Computed values

Calculations on NaCuO [P4/mmm] with GGA-PBE yield a formation energy from the elements of -0.87 eV/atom.

Calculations on tetragonal PtFeCo3Ni3 [P4mm, No. 99] with GGA-PBEsol yield a formation energy from the elements of -0.04 eV/atom.